{"formula": "Bi₂CoCrO₆", "sg": "R3", "xc": "r2SCAN+U", "volume per atom [Å3/atom]": 11.6}